MgHf2Ta2C2 (P-3m1); r2SCAN; E_f -0.60 eV per atom
CrGeMoO6 (P-42_1m); r2SCAN+U; E_f -2.06 eV per atom